{"formula": "hexagonal wurtzite AlN(0001) slab between the Ti-terminated (111) surfaces of two TiN electrodes shorted together", "case": "8-cation-layer monodomain film, abrupt interfaces, NaCl-type TiN strained to match", "xc": "LDA on r²SCAN+rVV10 geometries", "remark": "the same calculation in HSE06 missed its lab check; sensitive to spin", "electron SBH at the interface on the tail side of the polarization vector [eV]": 1.94, "electron Schottky barrier height with polarization pointing toward the interface [eV]": 2.19, "hole Schottky barrier height with polarization pointing away from the interface [eV]": 2.40, "Schottky barrier for holes ΦBp (P toward the contact) [eV]": 2.14}
{"formula": "a shorted capacitor of polar (Pca21) Hf0.5Zr0.5O2 (001) between Ti-ended TiN(111) electrodes", "case": "10 cation planes thick, ordered alloy, rock-salt TiN strained to fit the film, abrupt single-domain model, polarization counted from cubic fluorite", "xc": "PBEsol on r²SCAN+rVV10 geometries", "remark": "the same calculation in HSE06 missed its lab check; the film became distorted at an interface", "electron SBH at the interface on the tail side of the polarization vector [eV]": 0.71, "electron Schottky barrier height with polarization pointing toward the interface [eV]": 0.41, "hole Schottky barrier height with polarization pointing away from the interface [eV]": 3.31, "Schottky barrier for holes ΦBp (P toward the contact) [eV]": 3.61}
{"formula": "a shorted capacitor of wurtzite Al0.67Sc0.33N (0001) between Ti-ended TiN(111) electrodes", "case": "8 cation planes thick, ordered alloy with zigzag chains of the rarer cation, rock-salt TiN strained to fit the film, abrupt single-domain model, with 1/3 N removed for each outermost cation at its top interface, polarized away from the top interface", "xc": "HSE06 band edges on the r²SCAN+rVV10 line-up", "remark": "this method missed its lab check; the electrode is strained by up to 5.6%", "electron SBH at the interface on the tail side of the polarization vector [eV]": 0.77, "electron Schottky barrier height with polarization pointing toward the interface [eV]": 2.15, "hole Schottky barrier height with polarization pointing away from the interface [eV]": 3.53, "Schottky barrier for holes ΦBp (P toward the contact) [eV]": 2.15}
{"formula": "a shorted capacitor of tetragonal (P4mm) BaTiO3 (001) between RuO2-ended SrRuO3(001) electrodes", "case": "17 cation planes thick, ending in BaO, at -3% biaxial strain, cubic perovskite SrRuO3 strained to fit the film, abrupt single-domain model", "xc": "RPBE on r²SCAN+rVV10 geometries", "remark": "the same calculation in HSE06 missed its lab check; sensitive to the k-mesh; sensitive to spin; carriers spilled into the film in r2SCAN+rVV10, so barriers and fields reflect a pinned band edge, not the interface", "electron SBH at the interface on the tail side of the polarization vector [eV]": 1.06, "electron Schottky barrier height with polarization pointing toward the interface [eV]": -0.24, "hole Schottky barrier height with polarization pointing away from the interface [eV]": 0.90, "Schottky barrier for holes ΦBp (P toward the contact) [eV]": 2.20}
{"formula": "a shorted capacitor of polar (Pca21) ZrO2 (001) between Ta-ended TaC(111) electrodes", "case": "8 cation planes thick, rock-salt TaC strained to fit the film, abrupt single-domain model, polarization counted from cubic fluorite", "xc": "LDA on r²SCAN+rVV10 geometries", "remark": "the same calculation in HSE06 missed its lab check", "electron SBH at the interface on the tail side of the polarization vector [eV]": 0.72, "electron Schottky barrier height with polarization pointing toward the interface [eV]": 1.25, "hole Schottky barrier height with polarization pointing away from the interface [eV]": 3.10, "Schottky barrier for holes ΦBp (P toward the contact) [eV]": 2.58}
{"formula": "tetragonal P4mm KNbO₃(001) slab between two Ru-terminated RuAl(001) contacts held at the same potential", "case": "ferroelectric thickness 17 cation layers, KO terminal planes, CsCl-structure RuAl contacts strained to match the film, ideally abrupt interfaces, one domain", "xc": "HSE06 band edges on the r²SCAN+rVV10 line-up", "remark": "this method missed its lab check; the electrode is strained by up to 5.8%; sensitive to the k-mesh; carriers spilled into the film in r2SCAN+rVV10, so barriers and fields reflect a pinned band edge, not the interface", "electron SBH at the interface on the tail side of the polarization vector [eV]": 0.32, "electron Schottky barrier height with polarization pointing toward the interface [eV]": -0.11, "hole Schottky barrier height with polarization pointing away from the interface [eV]": 2.59, "Schottky barrier for holes ΦBp (P toward the contact) [eV]": 3.02}
{"formula": "tetragonal P4mm PbTiO₃(001) ferroelectric capacitor with Pd(001) electrodes under short-circuit boundary conditions", "case": "17 cation planes thick, ending in TiO2, fcc Pd strained to fit the film, abrupt single-domain model", "xc": "spin-polarized r²SCAN+rVV10 on geometries relaxed without spin", "remark": "the same calculation in HSE06 missed its lab check; carriers spilled into the film in r2SCAN+rVV10, so barriers and fields reflect a pinned band edge, not the interface", "electron SBH at the interface on the tail side of the polarization vector [eV]": 1.12, "electron Schottky barrier height with polarization pointing toward the interface [eV]": -0.06, "hole Schottky barrier height with polarization pointing away from the interface [eV]": 0.88, "Schottky barrier for holes ΦBp (P toward the contact) [eV]": 2.06}
{"formula": "w-AlN(0001) capacitor with MoO₂-terminated SrMoO₃(001) electrodes under short-circuit boundary conditions", "case": "8 cation planes thick, cubic perovskite SrMoO3 strained to fit the film, single domain", "xc": "r²SCAN+rVV10", "remark": "the same calculation in HSE06 missed its lab check; an electrode reconstructed; an interface reacted; sensitive to spin", "electron SBH at the interface on the tail side of the polarization vector [eV]": 3.59, "electron Schottky barrier height with polarization pointing toward the interface [eV]": 2.25, "hole Schottky barrier height with polarization pointing away from the interface [eV]": 1.30, "Schottky barrier for holes ΦBp (P toward the contact) [eV]": 2.64}
{"formula": "t-BaTiO₃(001) (space group P4mm) between TiC(001) electrodes in short circuit", "case": "16 cation planes thick, ending in TiO2 below and BaO above, rock-salt TiC strained to fit the film, abrupt single-domain model, polarized away from the top interface", "xc": "RPBE on r²SCAN+rVV10 geometries", "remark": "the same calculation in HSE06 missed its lab check; the electrode is strained by up to 8.2%; sensitive to the k-mesh; carriers spilled into the film in r2SCAN+rVV10, so barriers and fields reflect a pinned band edge, not the interface", "electron SBH at the interface on the tail side of the polarization vector [eV]": -0.16, "electron Schottky barrier height with polarization pointing toward the interface [eV]": -0.14, "hole Schottky barrier height with polarization pointing away from the interface [eV]": 2.07, "Schottky barrier for holes ΦBp (P toward the contact) [eV]": 2.05}
{"formula": "shorted MIM capacitor with a wurtzite Al₀.₆₇Sc₀.₃₃N(0001) dielectric and Pt(111) electrodes", "case": "6 cation layers thick, ordered alloy with minority cations in zigzag chains, fcc Pt strained to match the film, abrupt interfaces, single domain", "xc": "spin-polarized r²SCAN+rVV10 on geometries relaxed without spin", "remark": "the same calculation in HSE06 missed its lab check; the film is so thin that its interfaces distort its middle", "electron SBH at the interface on the tail side of the polarization vector [eV]": 1.99, "electron Schottky barrier height with polarization pointing toward the interface [eV]": 2.19, "hole Schottky barrier height with polarization pointing away from the interface [eV]": 1.37, "Schottky barrier for holes ΦBp (P toward the contact) [eV]": 1.16}
{"formula": "short-circuited Ag(111)/Hf₀.₅Zr₀.₅O₂(001)/Ag(111) capacitor with a polar Pca2_1 film", "case": "single-domain ordered-alloy film of 8 cation layers, abrupt interfaces, fcc-Ag coherently strained to the film, cubic fluorite as the polarization reference", "xc": "RPBE on r²SCAN+rVV10 geometries", "remark": "the same calculation in HSE06 missed its lab check", "electron SBH at the interface on the tail side of the polarization vector [eV]": 1.69, "electron Schottky barrier height with polarization pointing toward the interface [eV]": 1.86, "hole Schottky barrier height with polarization pointing away from the interface [eV]": 2.47, "Schottky barrier for holes ΦBp (P toward the contact) [eV]": 2.30}
{"formula": "a shorted capacitor of polar (Pca21) Hf0.5Zr0.5O2 (001) between O-ended IrO2(100) electrodes", "case": "8 cation planes thick, ordered alloy, rutile IrO2 strained to fit the film, abrupt single-domain model, polarization counted from cubic fluorite", "xc": "r²SCAN+rVV10", "remark": "the same calculation in HSE06 missed its lab check; the film became distorted at an interface", "electron SBH at the interface on the tail side of the polarization vector [eV]": 3.57, "electron Schottky barrier height with polarization pointing toward the interface [eV]": 1.81, "hole Schottky barrier height with polarization pointing away from the interface [eV]": 1.02, "Schottky barrier for holes ΦBp (P toward the contact) [eV]": 2.78}
{"formula": "tetragonal P4mm BaTiO₃(001) slab between two Ir-terminated IrAl(001) contacts held at the same potential", "case": "ferroelectric thickness 17 cation layers, TiO₂ terminal planes, CsCl-structure IrAl contacts strained to match the film, ideally abrupt interfaces, one domain", "xc": "PBEsol on r²SCAN+rVV10 geometries", "remark": "the same calculation in HSE06 missed its lab check; the electrode is strained by up to 6.2%; carriers spilled into the film in r2SCAN+rVV10, so barriers and fields reflect a pinned band edge, not the interface", "electron SBH at the interface on the tail side of the polarization vector [eV]": 0.18, "electron Schottky barrier height with polarization pointing toward the interface [eV]": -0.27, "hole Schottky barrier height with polarization pointing away from the interface [eV]": 1.64, "Schottky barrier for holes ΦBp (P toward the contact) [eV]": 2.08}
{"formula": "a shorted capacitor of tetragonal (P4mm) KNbO3 (001) between TiC(001) electrodes", "case": "16 cation planes thick, ending in NbO2 below and KO above, rock-salt TiC strained to fit the film, abrupt single-domain model, polarized toward the top interface", "xc": "PBEsol on r²SCAN+rVV10 geometries", "remark": "the same calculation in HSE06 missed its lab check; the electrode is strained by up to 8.1%; sensitive to the k-mesh; carriers spilled into the film in r2SCAN+rVV10, so barriers and fields reflect a pinned band edge, not the interface", "electron SBH at the interface on the tail side of the polarization vector [eV]": 0.02, "electron Schottky barrier height with polarization pointing toward the interface [eV]": -0.52, "hole Schottky barrier height with polarization pointing away from the interface [eV]": 1.53, "Schottky barrier for holes ΦBp (P toward the contact) [eV]": 2.06}
{"formula": "shorted MIM capacitor with a wurtzite AlN(0001) dielectric and Mo(110) electrodes", "case": "single-domain film of 10 cation layers, sharp interfaces, bcc Mo electrodes strained to the film lattice", "xc": "TASK on r²SCAN+rVV10 geometries", "remark": "the same calculation in HSE06 missed its lab check", "electron SBH at the interface on the tail side of the polarization vector [eV]": 3.02, "electron Schottky barrier height with polarization pointing toward the interface [eV]": 3.71, "hole Schottky barrier height with polarization pointing away from the interface [eV]": 3.00, "Schottky barrier for holes ΦBp (P toward the contact) [eV]": 2.31}
{"formula": "a shorted capacitor of wurtzite Al0.67Sc0.33N (0001) between Ru(0001) electrodes", "case": "6 cation planes thick, ordered alloy with zigzag chains of the rarer cation, hcp Ru strained to fit the film, abrupt single-domain model", "xc": "HSE06 band edges on the r²SCAN+rVV10 line-up", "remark": "this method missed its lab check; the film is so thin that its interfaces distort its middle", "electron SBH at the interface on the tail side of the polarization vector [eV]": 1.61, "electron Schottky barrier height with polarization pointing toward the interface [eV]": 2.11, "hole Schottky barrier height with polarization pointing away from the interface [eV]": 2.54, "Schottky barrier for holes ΦBp (P toward the contact) [eV]": 2.04}
{"formula": "Pca2_1-phase HfO₂(001) slab between two TaN(001) contacts held at the same potential", "case": "single-domain slab with 8 cation planes, rock-salt-structured TaN strained to match it, abrupt contacts, P = 0 for cubic fluorite", "xc": "HSE06 band edges on the r²SCAN+rVV10 line-up", "remark": "this method missed its lab check; the electrode is strained by up to 6.4%; an electrode reconstructed", "electron SBH at the interface on the tail side of the polarization vector [eV]": 2.22, "electron Schottky barrier height with polarization pointing toward the interface [eV]": 1.48, "hole Schottky barrier height with polarization pointing away from the interface [eV]": 3.88, "Schottky barrier for holes ΦBp (P toward the contact) [eV]": 4.63}
{"formula": "short-circuited W(110)/Hf₀.₅Zr₀.₅O₂(001)/W(110) capacitor with a polar Pca2_1 film", "case": "single-domain ordered alloy film of 8 cation planes, atomically sharp contacts to bcc tungsten strained to match it, P with respect to cubic fluorite, 1/6 additional oxygen per outermost cation at the upper contact, polarized toward that contact", "xc": "PBEsol with a finer k-mesh on r²SCAN+rVV10 geometries", "remark": "the same calculation in HSE06 missed its lab check", "electron SBH at the interface on the tail side of the polarization vector [eV]": 1.38, "electron Schottky barrier height with polarization pointing toward the interface [eV]": 1.61, "hole Schottky barrier height with polarization pointing away from the interface [eV]": 2.67, "Schottky barrier for holes ΦBp (P toward the contact) [eV]": 2.44}
{"formula": "hexagonal wurtzite AlN(0001) slab between the N-terminated (111) surfaces of two HfN electrodes shorted together", "case": "8-cation-layer monodomain film, abrupt interfaces, NaCl-type HfN strained to match", "xc": "PBEsol on r²SCAN+rVV10 geometries", "remark": "the same calculation in HSE06 missed its lab check", "electron SBH at the interface on the tail side of the polarization vector [eV]": 0.79, "electron Schottky barrier height with polarization pointing toward the interface [eV]": 2.37, "hole Schottky barrier height with polarization pointing away from the interface [eV]": 3.47, "Schottky barrier for holes ΦBp (P toward the contact) [eV]": 1.89}
{"formula": "short-circuited Ru(0001)/Hf₀.₅Zr₀.₅O₂(111)/Ru(0001) capacitor with a polar Pca2_1 film", "case": "6 cation planes thick, ordered alloy, hcp Ru strained to fit the film, abrupt single-domain model, polarization counted from cubic fluorite, with Si in place of all the outermost cations at its top interface, polarized away from the top interface", "xc": "RPBE on r²SCAN+rVV10 geometries", "remark": "the same calculation in HSE06 missed its lab check; the film became distorted at an interface", "electron SBH at the interface on the tail side of the polarization vector [eV]": 1.49, "electron Schottky barrier height with polarization pointing toward the interface [eV]": 1.76, "hole Schottky barrier height with polarization pointing away from the interface [eV]": 2.55, "Schottky barrier for holes ΦBp (P toward the contact) [eV]": 2.29}
{"formula": "a shorted capacitor of wurtzite GaN (0001) between O-ended IrO2(101) electrodes", "case": "8 cation planes thick, rutile IrO2 strained to fit the film, single domain", "xc": "LDA on r²SCAN+rVV10 geometries", "remark": "the same calculation in HSE06 missed its lab check; the electrode is strained by up to 5.6%; an interface reacted; in GaN, electron barriers came out too high and hole barriers too low", "electron SBH at the interface on the tail side of the polarization vector [eV]": 0.56, "electron Schottky barrier height with polarization pointing toward the interface [eV]": 1.15, "hole Schottky barrier height with polarization pointing away from the interface [eV]": 1.41, "Schottky barrier for holes ΦBp (P toward the contact) [eV]": 0.82}
{"formula": "a shorted capacitor of polar (Pca21) Hf0.5Zr0.5O2 (001) between C-ended TaC(111) electrodes", "case": "8 cation planes thick, ordered alloy, rock-salt TaC strained to fit the film, single domain, polarization counted from cubic fluorite", "xc": "HSE06 band edges on the r²SCAN+rVV10 line-up", "remark": "this method missed its lab check; an electrode reconstructed; an interface reacted", "electron SBH at the interface on the tail side of the polarization vector [eV]": 2.62, "electron Schottky barrier height with polarization pointing toward the interface [eV]": 2.80, "hole Schottky barrier height with polarization pointing away from the interface [eV]": 3.20, "Schottky barrier for holes ΦBp (P toward the contact) [eV]": 3.03}
{"formula": "t-KNbO₃(001) (space group P4mm) between VN(001) electrodes in short circuit", "case": "17 cation planes thick, ending in NbO2, rock-salt VN strained to fit the film, abrupt single-domain model", "xc": "r²SCAN+rVV10", "remark": "the same calculation in HSE06 missed its lab check; sensitive to the k-mesh; carriers spilled into the film in r2SCAN+rVV10, so barriers and fields reflect a pinned band edge, not the interface", "electron SBH at the interface on the tail side of the polarization vector [eV]": -0.33, "electron Schottky barrier height with polarization pointing toward the interface [eV]": -0.36, "hole Schottky barrier height with polarization pointing away from the interface [eV]": 2.31, "Schottky barrier for holes ΦBp (P toward the contact) [eV]": 2.34}
{"formula": "t-BaTiO₃(001) (space group P4mm) between TiN(001) electrodes in short circuit", "case": "16 cation planes thick, ending in TiO2 below and BaO above, rock-salt TiN strained to fit the film, abrupt single-domain model, polarized away from the top interface", "xc": "PBEsol with a finer k-mesh on r²SCAN+rVV10 geometries", "remark": "the same calculation in HSE06 missed its lab check; the electrode is strained by up to 6.1%; carriers spilled into the film in r2SCAN+rVV10, so barriers and fields reflect a pinned band edge, not the interface; rough, as the potential in the film isn't linear", "electron SBH at the interface on the tail side of the polarization vector [eV]": -0.52, "electron Schottky barrier height with polarization pointing toward the interface [eV]": -0.03, "hole Schottky barrier height with polarization pointing away from the interface [eV]": 2.34, "Schottky barrier for holes ΦBp (P toward the contact) [eV]": 1.86}